DFT results

Formula	Space group	Method	Bulk modulus K [GPa]
cubic BaY2O4	Fd-3m, no. 227	hybrid DFT (HSE06)	113
tetragonal LiAg3Sr4As4	I-42m, no. 121	DFT-PBEsol	52
orthorhombic MgHg2Zn2Te5	Imm2, no. 44	DFT-PBEsol	44
tetragonal Ni2PdGe	P4/mmm, no. 123	MACE-MPA-0 (machine-learned potential)	183
EuTi2Ir2	I4/mmm	DFT-PBEsol	140
tetragonal LaLuP2	P4/mmm, no. 123	DFT-PBEsol	83
tetragonal CsNaLi2Se2	P4mm, no. 99	DFT-PBEsol	21
orthorhombic Ti6Nb3Ni2Pd	Cmmm, no. 65	MACE-MPA-0 (machine-learned potential)	137
monoclinic In3GaTeS3	Pm, no. 6	DFT-PBEsol	35
MgCd2Bi2	P-3m1	MACE-MPA-0 (machine-learned potential)	36
Nb5V	C2/m	PET-OMAD-S (machine-learned potential)	148
Li8SF6	R-3	PET-MAD-S 1.6 (machine-learned potential)	49
YIn2S3	P-3m1	hybrid DFT (HSE06)	48
hexagonal Ta4Rh3	P6/mmm, no. 191	DFT-PBEsol	257
Mo2SiGe3	Amm2	DFT-PBEsol	189
Hf2V2N3	Imm2	DFT-PBEsol	246